Calculated properties

| Compound | Symmetry | Method | Remark | Formation energy from the elements [eV atom⁻¹] |
|---|---|---|---|---|
| ordered CdS₀.₂₅Te₀.₇₅ | Pmn2₁ | HSE06 | - | -0.63 |
| Au₈La₂SrBa | Immm | r2SCAN | - | -0.84 |
| FeCe₃N | Pm3̄m | PBEsol | not the ground state | -0.28 |
| CdPbCaO₂Cl₂ | Cm | r2SCAN+rVV10 | - | -1.96 |
| PbCa₂S₃ | P3̄m1 | MS1 | - | -1.69 |
| Cd₂MgS₃ | Immm | PBEsol | - | -0.84 |
| Zn₂Cd₂S₃Se | R3m | PET-OMat-S+D3(BJ) (machine-learned potential) | - | -0.70 |
| Al₂NiPtTi₂ | P6̄m2 | LDA | doubtful: it includes the strain energy of another functional's geometry | -0.70 |
| Bi₂Ca₂RbCs | P4mm | MS0 | - | -0.74 |
| LuK₃Br₆ | R3 | rSCAN | doubtful: it includes the strain energy of another functional's geometry | -2.13 |
| Al₈Nb₃Y | R3m | r2SCAN+SOC | - | -0.38 |
| InPtRhZr | I4̄m2 | vdW-DF3-opt2 | doubtful: it includes the strain energy of another functional's geometry | -0.79 |
| PdTe₅ | P2/m | PET-OMAD-S (machine-learned potential) | - | -0.16 |
| AgCrTe₄ | P2/m | r2SCAN | not the ground state | -0.19 |
| NiZrHfSi₃ | Amm2 | PBEsol | - | -0.56 |
| Ga₂Pd₂CaSr | P3̄m1 | MACE-MPA-0 (machine-learned potential) | - | -0.70 |